{"compound": "Fe2Si8As3P5", "space_group": "P1", "method": "HLE16", "median photon energy of the optical transitions [eV]": 3.635}
{"compound": "RhCo(110) surface", "space_group": "I4_1/amd", "system": "5.1 Å film", "method": "GGA-PBEsol", "WF [eV]": 4.7}
{"compound": "EuAuAs(11-20) surface", "space_group": "P6_3/mmc", "system": "4.4 Å film", "method": "GGA-PBEsol", "surface formation energy [J/m2]": 1.0}
{"compound": "Hf4NbN4", "space_group": "I4/m", "system": "neutral hafnium-on-niobium antisite, 36-atom cell", "method": "HSE", "DOS within ~0.4 eV of EF [states/eV per atom]": 0.254}
{"compound": "V5Cr", "space_group": "Cmmm", "system": "neutral V vacancy (site 1 of 3), 24-atom cell, Cr-rich", "method": "HSE", "remark": "doubtful: it includes the strain energy of another functional's geometry", "defect formation enthalpy ΔHf [eV]": 4.1}
{"compound": "Ga6P3As2Sb", "space_group": "Cm", "system": "neutral Ga vacancy (site 5 of 6), 36-atom cell, from the pure elements", "method": "mBEEF", "remark": "doubtful: it includes the strain energy of another functional's geometry", "defect formation enthalpy ΔHf [eV]": 3.3}
{"compound": "Rb2SnTe5", "space_group": "Fmmm", "system": "antimony-for-tellurium substitution (6-fold site), 1 in 20", "method": "r²SCAN+D3(BJ)-ATM", "total spin moment ms of the cell [μ_B]": 1, "largest atomic spin magnetic moment [μ_B]": 0.326}
{"compound": "NaMgIrH6", "space_group": "F-43m", "system": "neutral hydrogen vacancy, 36-atom cell", "method": "r²SCAN+SOC", "total spin moment ms of the cell [μ_B]": 0.981, "largest atomic spin magnetic moment [μ_B]": 0.339, "largest single-atom μ_orb (magnitude) [μ_B]": 0.007}
{"compound": "MoPt6Pd", "space_group": "P4/mmm", "method": "r²SCAN", "DOS within ~0.4 eV of EF [states/eV per atom]": 0.981}
{"compound": "CeRuAsO", "space_group": "P4/nmm", "system": "(100) surface, 8.1 Å film", "method": "r²SCAN+SOC", "net spin moment [μ_B/atom]": 0.2}
{"compound": "CaLa3Se4", "space_group": "Pm-3m", "system": "neutral Se-on-Ca antisite, 32-atom cell", "method": "r²SCAN+D3(BJ)-ATM", "DOS within ~0.4 eV of EF [states/eV per atom]": 0.349}
{"compound": "Th2Al2C3", "space_group": "Pnnm", "system": "barium-for-thorium substitution, 1 in 8", "method": "HSE", "remark": "doubtful: it includes the strain energy of another functional's geometry", "ΔE_sub [eV]": 4.1}